Relaxed structures from a DFT study of the reaction CH3OH* + Br* → CH3O* + HBr* on Mo(321) precovered with 6.3 Br per nm²

They can include metastable forms and reference structures, such as a clean host or a free molecule. Learned potentials proposed many of the starting structures, and made any amorphous part.

A slab (Br7Mo66), relaxed in rev-vdW-DF2 with the first 30 atoms held:
73
Lattice="9.9571 0 0 -1.9914 11.1768 0 0 0 25" pbc="T T F"
Mo 0 0 6
Mo 7.966 1.863 6
Mo 5.974 3.726 6
Mo 3.983 5.588 6
Mo 1.991 7.451 6
Mo 0 9.314 6
Mo 2.987 0.532 6.841
Mo 0.996 2.395 6.841
Mo 8.961 4.258 6.841
Mo 6.97 6.121 6.841
Mo 4.978 7.983 6.841
Mo 2.987 9.846 6.841
Mo 5.974 1.065 7.683
Mo 3.983 2.927 7.683
Mo 1.991 4.79 7.683
Mo 0 6.653 7.683
Mo 7.966 8.516 7.683
Mo 5.974 10.379 7.683
Mo 8.961 1.597 8.525
Mo 6.97 3.46 8.525
Mo 4.978 5.322 8.525
Mo 2.987 7.185 8.525
Mo 0.996 9.048 8.525
Mo -0.996 10.911 8.525
Mo 3.983 0.266 9.366
Mo 1.991 2.129 9.366
Mo 0 3.992 9.366
Mo 7.966 5.854 9.366
Mo 5.974 7.717 9.366
Mo 3.983 9.58 9.366
Mo 6.986 0.799 10.212
Mo 5.002 2.666 10.234
Mo 3.013 4.521 10.216
Mo 1.018 6.383 10.216
Mo -0.976 8.261 10.2
Mo 6.981 10.122 10.226
Mo 2.019 8.766 11.029
Mo 0.03 1.319 11.079
Mo 8.013 3.174 11.067
Mo 6.018 5.046 11.073
Mo 4.027 6.903 11.062
Mo 0.032 10.634 11.066
Mo -0.966 5.601 11.821
Mo 3.009 1.859 11.863
Mo 1.032 3.703 11.923
Mo 6.999 7.44 11.906
Mo 4.976 9.327 11.856
Mo 3.004 11.167 11.919
Mo 5.991 2.348 12.734
Mo 2 6.1 12.729
Mo 7.975 9.779 12.712
Mo 7.961 0.467 12.805
Mo 4.006 4.197 12.789
Mo 0.018 7.942 12.755
Mo 8.956 3.093 13.494
Mo 7.002 4.778 13.494
Mo 5.003 6.773 13.486
Mo 3 8.516 13.494
Mo 1 10.364 13.46
Mo 0.997 1.042 13.581
Mo 3.857 1.591 14.316
Mo 2.037 3.394 14.297
Mo 0.017 5.379 14.324
Mo 8.072 7.115 14.271
Mo 5.918 8.998 14.34
Mo 3.989 10.87 14.309
Br 8.9 1.247 15.291
Br 5.077 4.953 15.345
Br 0.224 11.153 15.843
Br 3.742 8.856 16.077
Br 5.547 1.37 16.306
Br 7.45 8.374 16.41
Br 1.234 4.619 16.475
